Computed values

compound, theory, remark, result
gas-phase reaction CuCp(CO) → CuCp + CO, a collision-limit estimate on r2SCAN-D4//PBE0-D3(BJ), not checked against measurements, upper bound on log10(k∞/s⁻¹) at 200 °C -10.4; upper bound on log10(k∞/s⁻¹) at 300 °C -5.5; upper bound on log10(k∞/s⁻¹) at 400 °C -2.0
S_Si defect in the topmost plane of the Si-terminated (111) surface of CoSi2, r2SCAN+rVV10 on rescaled rev-vdW-DF2 geometries, the same calculation in rev-vdW-DF2 missed its lab check on pure metals; the thin clean slab is slightly more stable with its upper planes slid, E_f(S_Si) referenced to H2S(g) − H2(g) and solid Si -0.88 eV; E_segr from a like site at 6.1 Å depth to this site (negative if exothermic) -1.85 eV